Relaxed structures from a DFT study of Ta at the coincidence interface of Cu(111) with O-terminated α-quartz SiO2(0001)

They can include metastable forms and reference structures, such as a clean host or a free molecule. Learned potentials proposed many of the starting structures, and made any amorphous part.

A periodic cell (Cu87O36Si15Ta), relaxed in r2SCAN with the first 21 atoms held:
139
Lattice="7.585 4.3792 0 -7.585 4.3792 0 0.9284 1.6236 25.1475" pbc="T T T"
Si -5.202 5.273 21.644
Si -0.145 5.273 21.644
Si 4.911 5.273 21.644
O -0.626 3.957 22.442
O 4.431 3.957 22.442
O 1.903 8.336 22.442
O -5.014 6.44 22.781
O 0.042 6.44 22.781
O 5.099 6.44 22.781
Cu -2.304 3.803 23.806
Cu 2.752 3.803 23.806
Cu 0.224 8.182 23.806
Cu 0.218 3.717 24.172
Cu -6.228 5.935 24.248
Cu -3.625 5.899 24.156
Cu -1.172 5.935 24.248
Cu 1.432 5.899 24.156
Cu 3.885 5.936 24.248
Cu 6.489 5.899 24.156
Cu -2.31 8.096 24.172
Cu 2.747 8.097 24.172
Cu -2.047 1.395 0.98
Cu 0.512 1.417 0.997
Cu -3.322 3.552 0.963
Cu -0.772 3.568 1.048
Cu 1.737 3.557 0.967
Cu 4.287 3.566 1.048
Cu -4.578 5.774 0.984
Cu -2.018 5.793 0.998
Cu 0.481 5.774 0.984
Cu 3.038 5.794 0.998
Cu -0.792 7.93 0.966
Cu -5.828 3.567 1.05
Cu -2.055 2.843 3.032
Cu 3.006 2.846 3.037
Cu -5.835 5.04 3.041
Cu -3.308 5.028 3.023
Cu -0.775 5.041 3.036
Cu 1.756 5.035 3.031
Cu 4.286 5.038 3.033
Cu 6.811 5.029 3.022
Cu 0.478 7.221 3.044
Cu 0.497 2.851 3.053
Cu -2.03 7.218 3.062
Cu 3.022 7.223 3.06
Cu -0.78 2.111 5.054
Cu 1.751 2.118 5.084
Cu -4.584 4.301 5.083
Cu -2.048 4.297 5.066
Cu 0.488 4.315 5.08
Cu 3.024 4.305 5.075
Cu 5.552 4.293 5.078
Cu -3.315 6.481 5.07
Cu -0.771 6.481 5.103
Cu 1.747 6.491 5.09
Cu 4.281 6.482 5.084
Cu 0.485 8.673 5.084
Cu 0.482 1.375 7.093
Cu 4.292 3.547 7.107
Cu -3.325 3.559 7.105
Cu -0.773 3.568 7.087
Cu 1.763 3.594 7.114
Cu -2.047 5.738 7.109
Cu 5.558 5.738 7.098
Cu -4.59 5.752 7.125
Cu 3.016 5.758 7.129
Cu -0.759 7.922 7.149
Cu 0.503 5.764 7.173
Cu 1.74 7.939 7.157
Cu -2.043 2.83 9.078
Cu 0.507 2.844 9.094
Cu 3.019 2.837 9.142
Cu -3.338 5.028 9.141
Cu -0.778 5.001 9.14
Cu 4.28 4.996 9.107
Cu 6.829 4.995 9.149
Cu -5.893 5.021 9.177
Cu 1.779 5.057 9.246
Cu -2.036 7.159 9.155
Cu 2.995 7.217 9.191
Cu 0.513 7.214 9.319
Cu -0.763 2.09 11.062
Cu -2.131 4.268 11.137
Cu 5.524 4.276 11.078
Cu 4.329 6.411 11.061
Cu 1.752 2.099 11.157
Cu 0.513 4.269 11.158
Cu 3.045 4.251 11.243
Cu -4.643 4.361 11.153
Cu -0.781 6.358 11.2
Cu -3.306 6.482 11.274
Cu 1.819 6.493 11.465
Cu 0.426 8.657 11.456
Cu -3.69 3.251 13.018
Cu -0.861 3.525 12.953
Cu -1.792 7.455 13.076
O 2.229 6.747 13.544
O -0.237 8.563 13.507
Ta 2.323 2.379 13.552
O 2.568 4.166 13.799
O 0.385 2.394 14.043
O -3.463 6.29 14.127
O -2.279 3.816 14.219
Si 7.66 5.254 14.62
Si 2.522 5.605 14.605
Si -2.563 5.184 14.961
O -5.838 5.207 15.081
O 3.999 5.75 15.255
O -1.177 5.931 15.347
O 1.393 5.36 15.738
O 6.591 5.198 15.819
O -3.469 4.851 16.256
Si 5.067 5.349 16.401
Si -0.064 5.421 16.424
Si -5.011 5.16 16.541
O -0.545 3.985 16.992
O 4.548 3.952 17.032
O 2.497 2.225 17.266
O 1.909 8.296 17.255
O 5.132 6.531 17.483
O -0.029 6.502 17.606
Si -1.498 3.291 18.122
Si 3.486 3.275 18.064
Si 0.891 7.616 18.307
O 2.534 4.424 18.682
O -2.458 4.382 18.793
O -0.084 8.776 18.812
O -0.541 2.601 19.217
O -3.24 6.875 19.176
O 1.83 6.927 19.404
Si -2.662 5.541 19.898
Si 2.375 5.49 19.907
Si 7.451 5.584 19.912
O 3.837 5.726 20.526
O -6.243 5.774 20.514
O -1.221 5.83 20.559
O 1.284 4.931 20.944
O -3.751 5.024 20.956
O 6.372 5.091 20.981

A periodic cell (Cu87O36Si15Ta), relaxed in r2SCAN with the first 21 atoms held:
139
Lattice="7.585 4.3792 0 -7.585 4.3792 0 0.9284 1.6236 25.1475" pbc="T T T"
Si -5.202 5.273 21.644
Si -0.145 5.273 21.644
Si 4.911 5.273 21.644
O -0.626 3.957 22.442
O 4.431 3.957 22.442
O 1.903 8.336 22.442
O -5.014 6.44 22.781
O 0.042 6.44 22.781
O 5.099 6.44 22.781
Cu -2.304 3.803 23.806
Cu 2.752 3.803 23.806
Cu 0.224 8.182 23.806
Cu 0.218 3.717 24.172
Cu -6.228 5.935 24.248
Cu -3.625 5.899 24.156
Cu -1.172 5.935 24.248
Cu 1.432 5.899 24.156
Cu 3.885 5.936 24.248
Cu 6.489 5.899 24.156
Cu -2.31 8.096 24.172
Cu 2.747 8.097 24.172
Cu -2.067 1.398 0.979
Cu 0.493 1.416 0.998
Cu -5.841 3.569 1.045
Cu -3.336 3.555 0.961
Cu -0.787 3.567 1.046
Cu 1.722 3.553 0.961
Cu 4.272 3.57 1.048
Cu -4.594 5.777 0.976
Cu -2.032 5.796 0.999
Cu 0.464 5.775 0.978
Cu 3.022 5.794 1.001
Cu -0.806 7.933 0.963
Cu 2.977 2.848 3.032
Cu -2.087 2.85 3.031
Cu -5.864 5.045 3.031
Cu -3.333 5.039 3.017
Cu -0.802 5.04 3.034
Cu 1.723 5.03 3.024
Cu 4.252 5.042 3.04
Cu 6.775 5.034 3.018
Cu 0.45 7.225 3.029
Cu 0.463 2.848 3.054
Cu -2.061 7.23 3.06
Cu 2.995 7.228 3.053
Cu -0.842 2.115 5.057
Cu 1.706 2.119 5.077
Cu -4.616 4.318 5.063
Cu -2.087 4.312 5.068
Cu 0.446 4.301 5.083
Cu 2.972 4.298 5.081
Cu 5.495 4.308 5.09
Cu -3.351 6.502 5.07
Cu -0.807 6.49 5.08
Cu 1.708 6.486 5.062
Cu 4.232 6.493 5.086
Cu 0.436 8.683 5.061
Cu 0.408 1.388 7.071
Cu -3.368 3.584 7.098
Cu -0.843 3.569 7.103
Cu 1.704 3.566 7.143
Cu 0.454 5.744 7.124
Cu 2.961 5.739 7.12
Cu -4.624 5.786 7.106
Cu -2.087 5.777 7.099
Cu 5.463 5.756 7.134
Cu -0.836 7.942 7.121
Cu 1.693 7.944 7.074
Cu 4.223 3.573 7.151
Cu -2.135 2.843 9.132
Cu 0.405 2.831 9.125
Cu -5.924 5.043 9.054
Cu -0.861 5.035 9.125
Cu 6.715 5.028 9.129
Cu -3.36 5.069 9.111
Cu 0.426 7.2 9.126
Cu 2.934 7.192 9.1
Cu 2.962 2.857 9.233
Cu 1.705 5.022 9.221
Cu -2.126 7.232 9.2
Cu 4.193 5.014 9.256
Cu -4.659 4.304 10.989
Cu 1.657 2.075 11.136
Cu 0.339 4.309 11.116
Cu 0.436 8.7 11.078
Cu -0.849 2.098 11.152
Cu -2.152 4.292 11.158
Cu -0.891 6.451 11.166
Cu 1.625 6.528 11.234
Cu 4.178 6.516 11.199
Cu 5.497 4.3 11.304
Cu -3.384 6.469 11.317
Cu 2.915 4.3 11.37
Cu -0.479 7.801 13.027
Cu -2.049 2.795 13.072
Cu 0.987 3.296 13.185
Ta -4.85 4.188 13.393
O 2.608 4.218 13.354
O -3.856 5.894 13.735
O 2.294 6.775 13.789
O 0.891 8.955 14.004
O -0.444 2.535 14.148
O -3.138 3.725 14.43
Si 2.535 5.334 14.501
Si -2.852 5.283 14.887
Si 0.116 1.293 14.975
O -1.303 5.734 15.063
O 3.928 5.434 15.289
O 1.261 5.077 15.482
O 6.49 4.909 15.736
O 1.324 1.792 15.918
Si -0.149 5.372 16.207
O -3.62 5.507 16.276
Si 5.038 5.201 16.428
Si -5.128 5.507 16.858
O -0.654 4.054 16.979
O 4.575 3.868 17.209
O 0.039 6.61 17.229
O 2.028 8.36 17.15
O 5.14 6.519 17.363
Si -1.573 3.304 18.09
O -5.034 6.512 18.088
Si 0.914 7.656 18.106
Si 3.595 3.334 18.386
O -2.548 4.419 18.744
O -0.041 8.827 18.669
O 2.639 4.559 18.776
O -0.615 2.602 19.185
O 1.718 6.947 19.305
O -3.013 7.065 19.483
Si 7.43 5.57 19.846
Si -2.649 5.546 19.918
Si 2.369 5.622 19.957
O -1.168 5.721 20.504
O -6.312 5.75 20.563
O 3.808 5.888 20.619
O -3.764 5.014 20.942
O 6.314 5.047 20.877
O 1.322 5 21

A periodic cell (Cu87O36Si15), relaxed in r2SCAN with the first 21 atoms held:
138
Lattice="7.585 4.3792 0 -7.585 4.3792 0 0.9284 1.6236 25.1475" pbc="T T T"
Si -5.202 5.273 21.644
Si -0.145 5.273 21.644
Si 4.911 5.273 21.644
O -0.626 3.957 22.442
O 4.431 3.957 22.442
O 1.903 8.336 22.442
O -5.014 6.44 22.781
O 0.042 6.44 22.781
O 5.099 6.44 22.781
Cu -2.304 3.803 23.806
Cu 2.752 3.803 23.806
Cu 0.224 8.182 23.806
Cu 0.218 3.717 24.172
Cu -6.228 5.935 24.248
Cu -3.625 5.899 24.156
Cu -1.172 5.935 24.248
Cu 1.432 5.899 24.156
Cu 3.885 5.936 24.248
Cu 6.489 5.899 24.156
Cu -2.31 8.096 24.172
Cu 2.747 8.097 24.172
Cu -2.051 1.362 1.013
Cu 0.502 1.382 1.032
Cu -3.322 3.521 0.98
Cu 1.733 3.524 0.984
Cu -4.581 5.742 1.015
Cu 0.478 5.742 1.012
Cu -2.028 5.761 1.03
Cu 3.028 5.762 1.033
Cu -0.795 7.902 0.983
Cu -5.834 3.539 1.078
Cu -0.777 3.538 1.073
Cu 4.279 3.537 1.075
Cu -2.058 2.784 3.087
Cu 0.486 2.788 3.11
Cu 2.996 2.787 3.094
Cu -5.841 4.982 3.103
Cu -3.316 4.969 3.076
Cu -0.783 4.982 3.088
Cu 1.743 4.974 3.083
Cu 4.272 4.981 3.092
Cu 6.8 4.968 3.08
Cu -2.044 7.165 3.11
Cu 0.47 7.165 3.094
Cu 3.017 7.17 3.113
Cu -2.054 4.214 5.141
Cu -3.329 6.398 5.15
Cu -0.791 2.017 5.15
Cu 1.736 2.029 5.177
Cu -4.583 4.223 5.176
Cu 0.476 4.22 5.159
Cu 3.001 4.22 5.156
Cu 5.529 4.212 5.161
Cu -0.789 6.403 5.165
Cu 1.741 6.413 5.155
Cu 4.275 6.403 5.167
Cu 0.472 8.593 5.163
Cu 0.469 1.254 7.239
Cu -0.79 3.448 7.196
Cu 4.249 3.443 7.208
Cu -3.319 3.46 7.224
Cu 1.738 3.468 7.245
Cu -2.072 5.639 7.202
Cu 5.534 5.624 7.232
Cu 0.484 5.658 7.22
Cu 3.003 5.652 7.218
Cu -0.796 7.827 7.24
Cu 1.729 7.848 7.24
Cu -4.611 5.657 7.264
Cu -2.047 2.669 9.247
Cu -0.794 4.892 9.209
Cu 0.467 2.682 9.262
Cu 4.235 4.846 9.266
Cu -3.374 4.9 9.294
Cu 1.76 4.914 9.324
Cu 6.811 4.87 9.344
Cu -2.091 7.057 9.26
Cu 0.481 7.092 9.325
Cu 2.985 7.088 9.275
Cu 2.993 2.718 9.367
Cu -5.871 4.852 9.389
Cu -2.057 4.146 11.18
Cu 0.44 4.151 11.227
Cu -0.804 6.3 11.221
Cu 4.241 6.261 11.204
Cu 1.71 1.914 11.308
Cu 5.487 4.119 11.28
Cu -0.822 1.964 11.387
Cu -3.361 6.277 11.411
Cu 1.698 6.33 11.388
Cu -4.56 4.066 11.458
Cu 2.968 4.111 11.523
Cu 0.424 8.506 11.564
Cu -2.386 2.846 13.088
O 2.311 6.776 13.158
O -2.768 6.143 13.264
Cu 1.184 3.185 13.39
Cu -1.364 7.308 13.378
O -0.37 2.233 13.457
O 2.683 4.204 13.532
O 0.063 8.426 13.6
Si 2.27 5.621 14.28
Si 7.245 5.343 14.486
O -2.597 3.766 14.636
Si -2.867 5.315 14.681
O 0.784 5.352 14.96
O 5.752 5.119 15.065
O -4.349 5.633 15.236
O 3.279 5.893 15.516
O -1.694 6.038 15.591
O 0.674 1.319 15.685
Si 4.652 5.432 16.223
Si -0.282 5.488 16.189
Si -5.459 5.491 16.376
O -0.512 4.068 16.937
O 4.398 4.03 16.992
O 2.119 8.431 17.105
O 0.228 6.587 17.245
O 5.189 6.551 17.245
O 2.395 2.275 17.45
Si -1.486 3.285 17.98
Si 3.466 3.299 18.09
Si 1.066 7.675 18.078
O -2.466 4.366 18.687
O 0.041 8.759 18.7
O 2.56 4.428 18.787
O -0.581 2.541 19.099
O -3.157 6.889 19.126
O 1.894 6.951 19.252
Si -2.666 5.509 19.819
Si 7.447 5.54 19.818
Si 2.387 5.564 19.905
O -1.242 5.756 20.549
O -6.311 5.769 20.57
O 3.812 5.818 20.599
O -3.781 5.034 20.893
O 6.323 5.058 20.878
O 1.299 5.034 20.967

A periodic cell (Cu86O36Si15Ta, net moment 0.4 μB), relaxed in r2SCAN with the first 21 atoms held:
138
Lattice="7.585 4.3792 0 -7.585 4.3792 0 0.9284 1.6236 25.1475" pbc="T T T"
Si -5.202 5.273 21.644
Si -0.145 5.273 21.644
Si 4.911 5.273 21.644
O -0.626 3.957 22.442
O 4.431 3.957 22.442
O 1.903 8.336 22.442
O -5.014 6.44 22.781
O 0.042 6.44 22.781
O 5.099 6.44 22.781
Cu -2.304 3.803 23.806
Cu 2.752 3.803 23.806
Cu 0.224 8.182 23.806
Cu 0.218 3.717 24.172
Cu -6.228 5.935 24.248
Cu -3.625 5.899 24.156
Cu -1.172 5.935 24.248
Cu 1.432 5.899 24.156
Cu 3.885 5.936 24.248
Cu 6.489 5.899 24.156
Cu -2.31 8.096 24.172
Cu 2.747 8.097 24.172
Cu -2.049 1.396 0.995
Cu 0.507 1.415 1.009
Cu -3.322 3.554 0.977
Cu 1.735 3.555 0.977
Cu -4.578 5.775 0.992
Cu -2.02 5.795 1.009
Cu 0.48 5.774 0.996
Cu 3.037 5.794 1.011
Cu -0.793 7.932 0.971
Cu -5.829 3.567 1.061
Cu -0.773 3.568 1.061
Cu 4.284 3.569 1.06
Cu -3.307 5.033 3.045
Cu 6.807 5.032 3.042
Cu -2.055 2.844 3.064
Cu 0.493 2.848 3.085
Cu 3.004 2.847 3.06
Cu -5.831 5.043 3.058
Cu -0.777 5.04 3.061
Cu 1.748 5.032 3.051
Cu 4.278 5.043 3.061
Cu -2.034 7.228 3.078
Cu 0.473 7.226 3.057
Cu 3.022 7.226 3.087
Cu -0.788 2.103 5.106
Cu 1.757 2.115 5.126
Cu -4.566 4.31 5.121
Cu -2.048 4.298 5.11
Cu 0.477 4.304 5.124
Cu 3.006 4.306 5.111
Cu 5.54 4.31 5.113
Cu -3.308 6.494 5.099
Cu -0.776 6.49 5.119
Cu 1.736 6.493 5.104
Cu 4.275 6.489 5.134
Cu 0.489 8.687 5.1
Cu 0.493 1.384 7.15
Cu 4.268 3.575 7.144
Cu -2.044 5.748 7.143
Cu -0.765 7.958 7.146
Cu -0.794 3.541 7.161
Cu -3.304 3.559 7.196
Cu 1.741 3.578 7.19
Cu 0.48 5.748 7.184
Cu -4.55 5.771 7.178
Cu 2.983 5.762 7.161
Cu 5.53 5.761 7.191
Cu 1.757 7.952 7.151
Cu -2.038 7.222 9.136
Cu 0.462 2.824 9.225
Cu 3.013 2.874 9.231
Cu -5.828 5.033 9.172
Cu -3.278 5.012 9.234
Cu -0.807 4.971 9.181
Cu 4.216 5.032 9.189
Cu 6.812 5.058 9.193
Cu 0.514 7.207 9.191
Cu 2.991 7.204 9.231
Cu -2.029 2.826 9.329
Cu 1.743 5.047 9.315
Cu 5.493 4.368 11.119
Cu -0.742 6.395 11.107
Cu 1.744 2.06 11.173
Cu -4.616 4.319 11.177
Cu 0.437 4.265 11.214
Cu -3.295 6.499 11.198
Cu 4.235 6.462 11.226
Cu 0.447 8.651 11.188
Cu -2.083 4.296 11.445
Cu 2.998 4.261 11.427
Cu -0.777 2.064 11.499
Cu 1.718 6.511 11.483
Ta -1.415 7.553 13.111
Cu 1.145 3.165 13.29
Cu 3.529 7.628 13.304
O -2.485 4.145 13.487
O 2.683 4.117 13.452
O -0.382 2.203 13.578
O 2.02 6.642 13.573
O -2.92 6.722 13.871
O -0.028 8.375 14.036
Si 2.489 5.367 14.455
Si -2.563 5.295 14.597
Si 7.55 5.486 14.699
O -1.082 5.641 15.175
O 3.91 5.735 15.178
O -6.137 5.785 15.277
O 1.418 4.984 15.625
O -3.639 4.972 15.744
O 6.449 5.373 15.866
Si -0.005 5.253 16.334
Si -5.077 5.309 16.408
Si 4.93 5.44 16.399
O -0.551 3.907 17.031
O 4.525 4.023 17.058
O 1.968 8.331 17.068
O -4.921 6.523 17.444
O 0.091 6.488 17.365
O 4.92 6.653 17.46
Si -1.589 3.29 18.124
Si 3.545 3.308 18.134
Si 0.967 7.621 18.122
O 2.531 4.415 18.718
O -2.475 4.491 18.723
O -0.017 8.741 18.731
O -0.687 2.514 19.211
O 1.869 6.93 19.26
O -3.129 7.013 19.278
Si 2.382 5.533 19.886
Si 7.43 5.512 19.87
Si -2.658 5.594 19.893
O -6.292 5.756 20.537
O 3.83 5.77 20.546
O -1.215 5.809 20.563
O -3.765 5.046 20.924
O 1.291 5.001 20.941
O 6.348 5.009 20.945

A periodic cell (Cu86O36Si15Ta), relaxed in r2SCAN with the first 21 atoms held:
138
Lattice="7.585 4.3792 0 -7.585 4.3792 0 0.9284 1.6236 25.1475" pbc="T T T"
Si -5.202 5.273 21.644
Si -0.145 5.273 21.644
Si 4.911 5.273 21.644
O -0.626 3.957 22.442
O 4.431 3.957 22.442
O 1.903 8.336 22.442
O -5.014 6.44 22.781
O 0.042 6.44 22.781
O 5.099 6.44 22.781
Cu -2.304 3.803 23.806
Cu 2.752 3.803 23.806
Cu 0.224 8.182 23.806
Cu 0.218 3.717 24.172
Cu -6.228 5.935 24.248
Cu -3.625 5.899 24.156
Cu -1.172 5.935 24.248
Cu 1.432 5.899 24.156
Cu 3.885 5.936 24.248
Cu 6.489 5.899 24.156
Cu -2.31 8.096 24.172
Cu 2.747 8.097 24.172
Cu -2.059 1.443 1
Cu 0.502 1.457 1.008
Cu -3.327 3.606 0.99
Cu 1.727 3.603 0.99
Cu -4.586 5.822 0.991
Cu -2.024 5.839 1.007
Cu 0.471 5.821 0.992
Cu 3.032 5.837 1.009
Cu -0.799 7.985 0.988
Cu -5.833 3.611 1.064
Cu -0.78 3.612 1.068
Cu 4.278 3.614 1.068
Cu -0.797 0.742 3.06
Cu -4.572 2.931 3.088
Cu -2.071 2.933 3.078
Cu 0.474 2.926 3.095
Cu 2.988 2.93 3.073
Cu -5.845 5.125 3.059
Cu -3.317 5.127 3.057
Cu -0.788 5.126 3.064
Cu 1.734 5.115 3.059
Cu 4.261 5.126 3.075
Cu -2.046 7.317 3.091
Cu 0.463 7.309 3.063
Cu -0.828 2.234 5.136
Cu 1.723 2.228 5.133
Cu -4.585 4.434 5.115
Cu -2.061 4.436 5.123
Cu 0.454 4.415 5.132
Cu 2.982 4.42 5.136
Cu 5.503 4.442 5.142
Cu -3.327 6.63 5.123
Cu -0.794 6.618 5.127
Cu 1.727 6.609 5.107
Cu 0.459 8.806 5.105
Cu 4.253 6.616 5.154
Cu 1.731 8.107 7.129
Cu 0.425 1.533 7.157
Cu -3.31 3.744 7.188
Cu -0.831 3.715 7.213
Cu 1.711 3.698 7.201
Cu 4.237 3.744 7.227
Cu -4.584 5.927 7.167
Cu -2.061 5.937 7.173
Cu 0.465 5.9 7.159
Cu 2.982 5.901 7.183
Cu -0.828 8.126 7.159
Cu 5.475 5.929 7.271
Cu -5.881 5.228 9.139
Cu 0.453 7.418 9.124
Cu 0.409 2.992 9.245
Cu -0.802 5.219 9.205
Cu 1.724 5.172 9.216
Cu -3.31 5.258 9.222
Cu 3.007 7.408 9.157
Cu 3 3.032 9.301
Cu 6.734 5.231 9.265
Cu -2.084 7.447 9.262
Cu -2.122 3.005 9.428
Cu 4.17 5.246 9.4
Cu -4.595 4.524 11.115
Cu 1.753 6.666 11.097
Cu 1.731 2.248 11.19
Cu 0.464 4.508 11.217
Cu -0.726 6.731 11.167
Cu 0.447 8.876 11.161
Cu -2.005 4.592 11.261
Cu -0.797 2.315 11.447
Cu 5.455 4.641 11.355
Cu -3.297 6.733 11.357
Cu 2.956 4.505 11.514
Ta 4.139 7.022 12.343
Cu 1.742 8.117 13.024
Cu 1.086 3.205 13.317
O -2.904 6.539 13.305
Cu -1.357 7.543 13.365
O -0.424 2.188 13.469
O -2.583 3.928 13.504
O 2.624 4.146 13.592
O 2.929 6.684 13.843
O 0.158 8.365 14.067
Si -2.894 5.31 14.343
Si 2.39 5.35 14.632
Si 7.29 5.442 14.62
O -4.345 5.131 15.038
O 0.824 5.366 15.06
O 5.814 5.201 15.249
O -1.756 5.619 15.456
O 0.804 1.558 15.713
O 3.266 5.348 15.974
Si -0.329 5.434 16.207
Si -5.345 5.43 16.282
Si 4.797 5.322 16.492
O -0.442 4.061 17.051
O 2.027 8.417 17.064
O -4.735 6.6 17.189
O 0.009 6.669 17.179
O 5.151 6.667 17.285
O 4.844 4.003 17.41
Si 0.98 7.644 18.036
Si -1.467 3.315 18.069
Si 3.62 3.249 18.167
O 2.551 4.316 18.729
O -2.458 4.399 18.733
O 0.032 8.741 18.735
O 1.855 6.823 19.107
O -0.585 2.524 19.156
O -3.27 6.844 19.369
Si 2.381 5.481 19.843
Si -2.676 5.466 19.93
Si 7.458 5.518 19.855
O -6.265 5.764 20.528
O 3.815 5.751 20.536
O -1.234 5.771 20.565
O 1.282 5.013 20.921
O 6.347 5.048 20.919
O -3.755 4.914 20.987

A periodic cell (Cu86O36Si15Ta), relaxed in r2SCAN with the first 21 atoms held:
138
Lattice="7.585 4.3792 0 -7.585 4.3792 0 0.9284 1.6236 25.1475" pbc="T T T"
Si -5.202 5.273 21.644
Si -0.145 5.273 21.644
Si 4.911 5.273 21.644
O -0.626 3.957 22.442
O 4.431 3.957 22.442
O 1.903 8.336 22.442
O -5.014 6.44 22.781
O 0.042 6.44 22.781
O 5.099 6.44 22.781
Cu -2.304 3.803 23.806
Cu 2.752 3.803 23.806
Cu 0.224 8.182 23.806
Cu 0.218 3.717 24.172
Cu -6.228 5.935 24.248
Cu -3.625 5.899 24.156
Cu -1.172 5.935 24.248
Cu 1.432 5.899 24.156
Cu 3.885 5.936 24.248
Cu 6.489 5.899 24.156
Cu -2.31 8.096 24.172
Cu 2.747 8.097 24.172
Cu -2.049 1.415 0.995
Cu 0.51 1.433 1.006
Cu -3.321 3.575 0.98
Cu 1.736 3.576 0.98
Cu -4.576 5.796 0.992
Cu -2.015 5.815 1.005
Cu 0.481 5.794 0.995
Cu 3.039 5.813 1.006
Cu -0.792 7.957 0.98
Cu -5.825 3.587 1.061
Cu -0.772 3.587 1.062
Cu 4.285 3.589 1.062
Cu -3.301 5.073 3.043
Cu 1.751 5.068 3.05
Cu -2.053 2.882 3.066
Cu 0.494 2.88 3.084
Cu 3.003 2.884 3.063
Cu -5.829 5.078 3.056
Cu -0.775 5.076 3.061
Cu 4.278 5.08 3.061
Cu 6.808 5.072 3.05
Cu -2.031 7.267 3.08
Cu 0.479 7.263 3.058
Cu 3.027 7.261 3.087
Cu -0.79 2.161 5.116
Cu 1.752 2.161 5.126
Cu -4.559 4.363 5.111
Cu -2.043 4.356 5.112
Cu 0.481 4.352 5.118
Cu 3.008 4.355 5.115
Cu 5.535 4.367 5.115
Cu -3.309 6.55 5.101
Cu -0.772 6.549 5.117
Cu 1.746 6.54 5.105
Cu 4.281 6.541 5.141
Cu 0.488 8.739 5.102
Cu -2.039 5.834 7.14
Cu -0.781 8.039 7.149
Cu 1.763 8.017 7.13
Cu 0.472 1.449 7.161
Cu -3.289 3.635 7.182
Cu -0.788 3.625 7.173
Cu 1.741 3.627 7.179
Cu 4.271 3.643 7.164
Cu -4.558 5.834 7.171
Cu 0.487 5.814 7.167
Cu 3.008 5.815 7.171
Cu 5.535 5.828 7.226
Cu 0.496 7.307 9.146
Cu 0.454 2.919 9.232
Cu 3.014 2.94 9.23
Cu -5.857 5.11 9.156
Cu -3.274 5.115 9.211
Cu -0.81 5.09 9.196
Cu 1.746 5.098 9.25
Cu -2.037 7.311 9.17
Cu 3.014 7.285 9.179
Cu -2.03 2.93 9.32
Cu 4.245 5.088 9.255
Cu 6.811 5.133 9.278
Cu -4.611 4.427 11.106
Cu -0.765 6.561 11.134
Cu 1.749 2.163 11.155
Cu 0.419 4.439 11.22
Cu 5.539 4.376 11.227
Cu 4.246 6.535 11.223
Cu -3.289 6.598 11.21
Cu 1.737 6.604 11.255
Cu 0.487 8.743 11.28
Cu -0.773 2.209 11.449
Cu 2.986 4.372 11.435
Cu -2.105 4.389 11.455
Cu 3.093 7.606 13.11
Cu 1.141 3.292 13.225
O -2.854 4.226 13.471
O 2.745 4.18 13.512
Ta -0.307 6.852 13.524
O -0.456 2.443 13.632
O -0.042 8.654 13.699
O -2.219 6.816 13.896
O 1.544 6.503 14.153
Si -2.517 5.338 14.543
Si 7.501 5.63 14.621
Si 2.47 5.239 14.678
O -0.84 5.28 15.014
O -6.167 5.787 15.229
O 3.858 5.836 15.25
O -3.567 5.291 15.762
O 6.422 5.298 15.769
O 1.565 4.62 15.892
Si 0.096 5.069 16.391
Si -5.082 5.376 16.367
Si 4.931 5.39 16.384
O 4.478 3.96 16.982
O 2.025 8.341 16.983
O -0.611 3.854 17.124
O 0.152 6.471 17.196
O -5.036 6.529 17.479
O 4.954 6.533 17.515
Si 1.009 7.607 18.022
Si 3.524 3.275 18.111
Si -1.627 3.208 18.21
O 2.566 4.394 18.746
O 0.009 8.702 18.668
O -2.538 4.394 18.78
O 1.886 6.895 19.162
O -3.104 6.955 19.2
O -0.684 2.464 19.268
Si 7.435 5.434 19.862
Si 2.398 5.537 19.88
Si -2.659 5.565 19.893
O -6.288 5.698 20.514
O -1.202 5.784 20.53
O 3.836 5.801 20.548
O 6.332 4.937 20.919
O 1.295 5.031 20.93
O -3.755 5.068 20.949
